Computed values

According to r²SCAN+SOC, MnBiSbO6 (P312) (remark: doubtful: the cell and its end members may not have kept one structure) has an E_mix (ref. MnSb2O6 and MnBi2O6, both P-31m) of 18.59 meV atom⁻¹.